DFT results

| crystal | case | theory | remark | C_Q(¹⁷O) [MHz] | electric field gradient asymmetry parameter |
|---|---|---|---|---|---|
| amorphous InGaZnO4 of low density (4.75 g/cm³) | O atom (bonded to 1 In and 2 Zn; 3.31 Å from the defect) at an O vacancy (charge +2; the missing O was bonded to 1 In and 2 Zn; nearest metals In at 2.3 Å, Zn at 2.5 Å, Zn at 2.8 Å, Ga at 3.2 Å and Ga at 3.4 Å) | r2SCAN meta-GGA | such values missed their lab check; a learned potential made the glass | 4.83 | 0.78 |